| Compound | Case | Method | Remark | Result |
|---|---|---|---|---|
| the reaction Ru(acac)2(CO)* → Ru(acac)2* + CO* on Ru(10-15) | acac: acetylacetonate | r2SCAN+rVV10//rev-vdW-DF2 | this method puts whole depositions too far uphill | reaction energy (each species adsorbed separately) -0.56 eV |
| H-transfer step from adsorbed SiHOH to the Mo(110) surface, SiHOH* → SiOH* + H* | - | RPBE//rev-vdW-DF2 | not checked against measurements | reaction energy (each species adsorbed separately) -0.37 eV |
| bond-switching model of amorphous SiO2 at normal density | reaction Si-O + H2O → Si-OH + H-O of one molecule with one Si-O bond, minimum encountered when sampling such bonds | rev-vdW-DF2 on r2SCAN+rVV10 geometries | the same calculation in r2SCAN+rVV10 missed its lab check on reaction energies; the glass is a bond-switching model | reaction energy (from the free gas and the empty glass, negative if favourable) -0.74 eV |
| a-Al2O3 with a surface OH coverage of 7.2 per nm² | reaction [C2H3O2]* + AlMe3 → Me* + [C2H3O2]AlMe2* (AlMe3 = trimethylaluminium) at a full inhibitor layer of acetic acid (bound by AcOH + OH* → C2H3O2* + H2O; 5.4 per nm²), less one molecule per cell,, 1.11 nm² supercell | optB88-vdW//r2SCAN+rVV10 | not checked against measurements; a chelated product may be lower; one patch of a glass that a learned potential made; other bonds change too; the reference layer relaxed to a lower form; the slab has a lower form | reaction energy (from the separated reactants to the adsorbed products) -0.54 eV |
| conversion of cyclo[CH(SiCl)CHCHCHCH]* to cyclo[CH(Si)CHCHCHCH]* + Cl* over IrSi(011) (Si-terminated, axes chosen so that b < a < c) | - | rev-vdW-DF2 | not checked against measurements | reaction energy (each species adsorbed separately) 0.12 eV |
| Br atom transfer from adsorbed SiBr2I to the Si-terminated (112) surface of tetragonal MoSi2, leaving SiBrI* | - | optB88-vdW//rev-vdW-DF2 | not checked against measurements | reaction energy (each species adsorbed separately) -0.38 eV |
| *CCHCHCCCH2CC + *O → *CCHCHCCCHCC + *OH on Ir(211) | - | r2SCAN+rVV10//rev-vdW-DF2 | not checked against measurements | reaction energy (each species adsorbed separately) 0.23 eV |
| beta-Si3N4 (0001) with 6.0 OH and 6.0 NH groups per nm² | reaction O-H* + Hf(MeCp)2Me(OMe) → O-Hf(MeCp)2(OMe)* + CH4 (Hf(MeCp)2Me(OMe) = methoxo(methyl)bis(methylcyclopentadienyl)hafnium), 1.50 nm² supercell | r2SCAN+rVV10 | not checked against measurements; the slab has a lower form | reaction energy (from the separated reactants to the adsorbed products) -2.54 eV; reaction energy (from the separated reactants to the separated products) -2.36 eV; reaction energy (from the separated reactants to the separated products, with the surface annealed) -2.47 eV; desorption energy of the gaseous product 0.18 eV |
| NiO(acac)(ad) → Ni(acac)(ad) + O(ad) on nickel (111) | acac: acetylacetonate | r2SCAN+rVV10//rev-vdW-DF2 | this method puts whole depositions too far uphill | reaction energy (each species adsorbed separately) 0.21 eV |
| clean (110) surface of tungsten | reaction Mo(PhEt)2 → C16H19Mo* + H* (by C-H scission; Mo(PhEt)2 = bis(ethylbenzene)molybdenum) at a full inhibitor layer of (dimethylamino)trimethylsilane (bound by SiMe3(NMe2) → SiC5H14N* + ½ H2; 2.0 per nm²), 1.48 nm² supercell | rev-vdW-DF2//r2SCAN+rVV10 | not checked against measurements; a structure isn't fully relaxed; other bonds change too; the inhibitors move aside, over an unknown barrier | reaction energy (from the separated reactants to the adsorbed products) 0.57 eV |
| PO(a) → O(a) + P(a) dissociation step on the Al-terminated Al3Ta(110) facet | - | r2SCAN+rVV10//rev-vdW-DF2 | not checked against measurements | reaction energy (each species adsorbed separately) -1.56 eV |
| otherwise H-covered Si(001)-2×1, calculated in a cell of four dimers | reaction Cl* + H* → HCl(g) (recombinative desorption) at neighbouring atoms of two dimers in one row (Si-Cl and Si-H), 1.18 nm² surface cell | r2SCAN+rVV10 | not checked against measurements | reaction energy (to the separated products) 3.16 eV; reaction energy (to the adsorbed products, before desorption) 3.11 eV; desorption energy of the gaseous product 0.04 eV |
| the reaction MoO(NH)Cl2* → MoONCl2* + H* on Mo/N-terminated β-Mo2N(001) | - | optB88-vdW//rev-vdW-DF2 | this method puts whole depositions too far uphill | reaction energy (each species adsorbed separately) 0.13 eV |
| surface reaction CuCl(ads) + H(ads) → Cu(ads) + HCl(ads) on Cu(111) | - | RPBE//rev-vdW-DF2 | this method puts whole depositions too far uphill | reaction energy (each species adsorbed separately) 0.89 eV |
| reaction Ru(EtCp)* + H* → Ru* + EtCpH* on Al-terminated RuAl(100) | EtCpH: 1-ethylcyclopentadiene | rev-vdW-DF2 | this method puts whole depositions too far uphill | reaction energy (each species adsorbed separately) 1.58 eV |
| SiCl2SiCl3* dissociation to SiCl3* and SiCl2* on the Si termination of ZrSi2(021) (c < a < b setting) | - | r2SCAN+rVV10//rev-vdW-DF2 | not checked against measurements | reaction energy (each species adsorbed separately) -0.92 eV |